Computed values

Formula & Space group & System & Theory & Result & measured \\
\hline
orthorhombic gadolinium oxide Gd4O5 & Immm & - & r2SCAN & largest atomic magnetic moment 6.90 μ_B; spontaneous magnetization 0.00 T; abs(P(E_F)) 0.00 %; lowest energy among non-FM spin configurations, referenced to FM -25 meV per magnetic atom & - \\
tetragonal lanthanum rhodium gallium germanide LaRhGa4Ge2 & P4/mmm & - & r2SCAN & average volume per atom 19.0 Å3/atom & - \\
cubic protactinium silicide Pa3Si & Pm-3n & - & r2SCAN & crystallographic density D_x 12.74 g/cc; formation energy with respect to competing phases 320 meV per atom; crystal binding energy relative to isolated atoms 5.95 eV per atom; DOS at E_F 1.80 per eV per atom & - \\
hexagonal FeB3O6 & P63/mmc & - & r²SCAN+U & crystallographic density D_x 2.42 g/cc; formation energy with respect to competing phases 81 meV per atom & - \\
La2Mg3Ge3 & P63/mmc & - & r2SCAN & magnetic moment 0.00 Bohr magnetons per atom & - \\
monoclinic ruthenium vanadium oxide RuVO5 & P2/c & - & r²SCAN+rVV10 & largest atomic magnetic moment 0.99 μ_B; spontaneous magnetization 0.00 T; lowest energy among non-FM spin configurations, referenced to FM -140.5 meV per magnetic atom & - \\
tetragonal Cu-Au-Ga-Al compound CuAuGa2Al2 & P4mm & (201) slab & r2SCAN & surface energy 1.16 J/m² & - \\
monoclinic hafnium fluoride HfF4 & P21/c & - & r²SCAN+rVV10 & crystallographic density D_x 7.28 g/cc; crystal binding energy relative to isolated atoms 6.17 eV per atom & HfF4 (C2/c): cohesive energy 5.97 eV per atom (heats of formation); HfF4 (monoclinic, C2/c): density 7.13 g/cm³ \\
monoclinic iridium germanide Ir6Ge & C2/m & - & r2SCAN & magnetic moment 0.00 Bohr magnetons per atom & - \\
orthorhombic La-Co-Ru compound LaCo4Ru & Cmmm & (201) slab & PBEsol & surface energy 2.00 J/m² & - \\
rhombohedral magnesium tungsten nitride MgWN2 & R3m & - & a learned potential, Reuss's bound at 300 K, on a structure that the potential relaxed and DFT didn't & Reuss-averaged bulk modulus B_R at 300 K (ML potential) 266.3 GPa & - \\
monoclinic hafnium niobium carbide HfNb2C3 & C2/m & spin-restricted & r2SCAN & crystallographic density D_x 9.54 g/cc; crystal binding energy relative to isolated atoms 7.81 eV per atom; DOS at E_F 0.285 per eV per atom & - \\
trigonal Na-Ga-Sn compound NaGaSn7 & P31 & - & r²SCAN+rVV10 & crystallographic density D_x 5.23 g/cc; formation energy with respect to competing phases 30 meV per atom; crystal binding energy relative to isolated atoms 3.22 eV per atom & - \\
trigonal lithium vanadium oxide Li2VO2 & P-3m1 & - & r²SCAN+U & average volume per atom 8.7 Å3/atom & - \\
monoclinic La2(Te2O4)(SO4)2 & P21/c & - & r²SCAN+rVV10 & crystallographic density D_x 4.96 g/cc; formation energy with respect to competing phases 41 meV per atom; crystal binding energy relative to isolated atoms 5.12 eV per atom & - \\
orthorhombic titanium vanadium gallium antimonide TiV5GaSb & Pmm2 & - & r2SCAN & largest atomic magnetic moment 1.27 μ_B; spontaneous magnetization 0.00 T; abs(P(E_F)) 0.00 %; lowest energy among non-FM spin configurations, referenced to FM -17 meV per magnetic atom & - \\
hexagonal scandium hafnium nitride ScHf2N & P63/mmc & - & r2SCAN & crystallographic density D_x 10.02 g/cc; formation energy with respect to competing phases 56 meV per atom; crystal binding energy relative to isolated atoms 6.43 eV per atom; DOS at E_F 0.40 per eV per atom & - \\
orthorhombic La5P3Te & Cmcm & - & HSE06 & formation energy with respect to competing phases 17 meV per atom & - \\
hexagonal U-Zn-Ga compound U2ZnGa3 & P63/mmc & - & r2SCAN & largest atomic magnetic moment 1.84 μ_B; spontaneous magnetization 0.00 T; abs(P(E_F)) 0.00 %; lowest energy among non-FM spin configurations, referenced to FM -93 meV per magnetic atom & - \\
tetragonal Mn2Co4GeAs & P4/mmm & (112) slab & r2SCAN & electron work function 4.48 eV & - \\
tetragonal Ni-Pt compound Ni8Pt & I4/mmm & - & r2SCAN & rigidity modulus 104 GPa; elastic modulus 271 GPa & - \\
tetragonal Ni-Pt compound Ni9Pt & P4/mmm & - & r2SCAN & magnetic moment 0.70 Bohr magnetons per atom & - \\
orthorhombic BaSbTe3 & P212121 & - & HSEsol & calculated band gap 0.67 eV & - \\
Mo2O3 & R-3c & - & r²SCAN+U & formation enthalpy -1.86 eV per atom & - \\